Calculated properties

rhombohedral Al3BN4 [R3m] was studied in PBEsol, where its volume equals 9.4 Å³ per atom.
InSn [P4/mmm] (at 3 GPa) was studied in rMS-RPBEl, where its volume equals 25.3 Å³ per atom.